Calculated properties

Compound  Symmetry  Method  Crystallographic density Dx [g cm⁻³]  Energy relative to competing phases [meV atom⁻¹]  Atomisation energy per atom [eV per atom]  Total density of states (TDOS) at EF [per eV per atom]
Y8AuP3S4  R-3m, #166  r2SCAN meta-GGA  5.23  46  5.61  0.42